PtS (platinum(II) sulfide) (P4_2/mmc, tetragonal), +1.5% biaxial strain in the (001) plane by r2SCAN meta-GGA → lattice parameter a 3.549 Å, lattice parameter c 6.040 Å, density 9.916 g/cc, avg. NN distance rNN 2.330 Å, minimum first-shell distance around S 2.330 Å, distance from S to its farthest first-shell neighbor 2.330 Å [experiment: unstrained PtS (cooperite, P42/mmc): a = 3.47, c = 6.1 Å, density 10.254 g/cm³ (298 K, X-ray diffraction)]
Ru7Rh (P-6m2, hexagonal) by r2SCAN meta-GGA → lattice parameter a 2.706 Å, lattice parameter c 17.13 Å, density 12.39 g/cc, avg. NN distance rNN 2.639 Å
C8H4N2Se2 (P2_1/c, monoclinic) by HSE06+D3 → lattice parameter a 4.170 Å, unit cell dimension b 15.81 Å, lattice parameter c 7.416 Å, density 2.307 g/cc, avg. NN distance rNN 1.280 Å, angle β between the conventional lattice vectors a and c 122.6 deg
Nb3Co2Rh (Cm, monoclinic) by r2SCAN meta-GGA → lattice parameter a 9.463 Å, unit cell dimension b 5.549 Å, lattice parameter c 7.247 Å, density 9.511 g/cc, avg. NN distance rNN 2.620 Å, angle β between the conventional lattice vectors a and c 113.6 deg
TiRu4Al3 (Fmmm) by r2SCAN meta-GGA → lattice parameter a 6.021 Å, unit cell dimension b 6.022 Å, lattice parameter c 11.97 Å, density 8.156 g/cc, avg. NN distance rNN 2.591 Å
Ag2HgSnSTe3 (Cm) by r2SCAN meta-GGA → lattice parameter a 8.822 Å, unit cell dimension b 9.002 Å, lattice parameter c 7.677 Å, density 6.290 g/cc, avg. NN distance rNN 2.630 Å, angle β between the conventional lattice vectors a and c 124.6 deg
YMnFeSi2 (F222), I-4m2 order by GGA-PBEsol → lattice parameter a 5.440 Å, unit cell dimension b 5.441 Å, lattice parameter c 10.04 Å, density 5.719 g/cc, avg. NN distance rNN 2.443 Å
HFeOSe (Pm, monoclinic), -2% biaxial strain in the (010) plane by r2SCAN meta-GGA → lattice parameter a 5.794 Å, unit cell dimension b 3.148 Å, lattice parameter c 5.948 Å, density 4.675 g/cc, avg. NN distance rNN 1.618 Å, minimum first-shell distance around Fe 1.809 Å